Computed values

Fe3Mn (P63/mmc, hexagonal)
functional: GGA-PBEsol
remark: doubtful
ΔEf: -0.07 eV/atom

(110) rock-salt lead telluride surface (Fm-3m, cubic), d_slab = 11.4 Å
functional: GGA-PBEsol
surface formation energy: 0.43 J m⁻²

GaMo2TiC2 (P63/mmc, hexagonal), neutral gallium antisite on the carbon site, 48 atoms per supercell
functional: HSE
D(E) averaged from about 0.4 eV below to about 0.4 eV above EF: 0.316 states/eV per atom

In4Ga2PAs5 (Pm), neutral In-on-Ga antisite (site 1 of 2), 24-atom cell, from the pure elements
functional: mBEEF
remark: doubtful: it includes the strain energy of another functional's geometry
defect formation enthalpy ΔHf: 0.18 eV

CoCuMn2Se4 (P-42m, tetragonal)
functional: WC
remark: doubtful
D(E) averaged from about 0.4 eV below to about 0.4 eV above EF: 0.586 states/eV per atom
spin polarization ratio near the Fermi energy: 53.27 %
highest spin moment of any atom: 3.450 Bohr magnetons
magnetocrystalline anisotropy per atom (positive favours an easy axis over an easy plane): 0.082 meV atom⁻¹
MCA energy density (+ easy axis, − easy plane): 0.622 MJ/m³
mL (most magnetic element): 0.020 Bohr magnetons

LuTlS2 (R-3m), (11-20) surface, 7.7 Å film
functional: HSEsol
calculated band-gap energy: 2.34 eV

CsO2Cl (Cmcm), (100) surface, 16.2 Å film
functional: SOGGA
remark: doubtful: it includes the strain energy of another functional's geometry
surface formation energy: 0.19 J m⁻²

H4MnS2Cl2 (C2/m, monoclinic)
functional: rev-vdW-DF2
volume per atom: 16.4 Å3/atom

AlScLu2O6 (R3, rhombohedral), zirconium incorporated on the scandium sublattice, on 1 of 4 sublattice sites
functional: BEEF-vdW
remark: doubtful: it includes the strain energy of another functional's geometry
substitution energy: 1.85 eV

CdPSe2S (C2/m)
functional: LDA+SOC
remark: doubtful
hole eff. mass (directional harmonic avg.): 0.700 m0

AlInS2 (C2, monoclinic)
functional: GGA-PBEsol
ΔEf: -0.75 eV/atom

(001) χ-Fe5C2 surface, d_slab = 9.7 Å
functional: GGA-PBEsol
mean nearest-neighbour distance: 1.938 angstrom
slab thickness between the outermost nuclei: 8.732 angstrom
minimum interatomic distance: 1.883 angstrom

titanium monosulfide (TiS) (P-6m2, hexagonal), copper incorporated on the titanium sublattice, on 1 of 18 sublattice sites
functional: HISS
D(E) averaged from about 0.4 eV below to about 0.4 eV above EF: 0.224 states/eV per atom

ZnCaSrAs2 (Cmc21, orthorhombic), sulfur incorporated on the arsenic sublattice (6-fold site), on 1 of 12 sublattice sites
functional: PET-MAD-S 1.6 (machine-learned potential)
substitution energy: -0.94 eV

Ir3La8Te4Se (R-3m, rhombohedral), neutral lanthanum vacancy (next to 3 Ir and 3 Te), 32 atoms per supercell
functional: r²SCAN
mean outward NN displacement Δr around the defect: -0.144 angstrom
largest host-atom relaxation distance: 0.179 angstrom

SnSSe, neutral tin vacancy (next to 4 S and 2 Se) in a sheet, 24 atoms per supercell
functional: HISS
calculated maximum bandgap in the neighbourhood of the Fermi energy: 1.341 eV
calculated occupied-unoccupied gap: 1.341 eV

dysprosium aluminate (DyAlO3) (Pnma, orthorhombic), (001) face, d_slab = 5.2 Å
functional: PBEsol+SOC
highest spin moment of any atom: 4.717 Bohr magnetons
largest orbital moment magnitude on any atom: 2.838 Bohr magnetons

Pt3RuCa2Si4 (P-4m2, tetragonal)
functional: GGA-PBEsol
D(E) averaged from about 0.4 eV below to about 0.4 eV above EF: 0.381 states/eV per atom

Y5Ir2Pb (Fmmm), neutral Y vacancy (site 2 of 3), 32-atom cell
functional: GGA-PBEsol
D(E) averaged from about 0.4 eV below to about 0.4 eV above EF: 0.891 states/eV per atom

TiTaW (P3m1), (11-20) surface, 9.0 Å film
functional: vdW-DF
D(E) averaged from about 0.2 eV below to about 0.2 eV above EF: 1.145 states/eV per atom

(010) Zn2Pb3S5 surface (C2/m, monoclinic), d_slab = 8.2 Å
functional: vdW-DF2
IP: 5.35 eV

(001) SnNb4Se8 surface (F-43m, cubic), d_slab = 10.5 Å
functional: r2SCAN+SOC
remark: doubtful: it includes the strain energy of another functional's geometry
surface formation energy: 0.22 J m⁻²

(110) ZnCoTi2 surface (P4/mmm, tetragonal), d_slab = 8.5 Å
functional: r2SCAN+rVV10
net magnetization: 0.21 μB per atom

Ti2NbMo3N6 (R3)
functional: r2SCAN+SOC
D(E) averaged from about 0.4 eV below to about 0.4 eV above EF: 0.344 states/eV per atom

(100) GaNiZr4 surface (I422, tetragonal), d_slab = 13.3 Å
functional: OFR2
work function: 3.08 eV

ZnNi2V (Cmmm, orthorhombic)
functional: r²SCAN
Debye temperature from elastic constants: 482.9 K

(100) Al2In3N2P3 surface (Imm2, orthorhombic), d_slab = 3.8 Å
functional: HSE
conduction band minimum below the vacuum level: 3.86 eV

Cu2IrMg (P4/mmm, tetragonal), neutral oxygen interstitial defect, 32 atoms per supercell
functional: r²SCAN
largest host-atom relaxation distance: 0.244 angstrom

τ-MnAl (P4/mmm), Ag substituting for Mn, 1 in 16
functional: r²SCAN
D(E) averaged from about 0.4 eV below to about 0.4 eV above EF: 0.521 states/eV per atom
spin polarization ratio near the Fermi energy: -34.44 %
highest spin moment of any atom: 3.105 Bohr magnetons

Ag3SbTe4 (C2/m, monoclinic), neutral silver antisite on the tellurium site (next to 4 Ag and 2 Sb), 24-atom host supercell, chemical potentials taken from the elemental phases
functional: r²SCAN
defect formation enthalpy ΔHf: 0.82 eV

(10-10) IrZrP surface (P-62m, hexagonal), d_slab = 22.1 Å
functional: r²SCAN
surface formation energy: 2.10 J m⁻²

CaSr3S2Cl4 (Pm, monoclinic)
functional: PET-OMat-S+D3(BJ) (machine-learned potential)
incompressibility: 24 GPa